DFT results

Q: What does PET-MAD-S 1.6 (machine-learned potential) give for rhombohedral AlGaSb2 (R3m) (biaxially strained by +1% in the (0001) plane)?
A: The strain energy Es is 2.021 meV atom⁻¹ and the average in-plane stress (σxx + σyy)/2 (tensile > 0) is 1.071 GPa.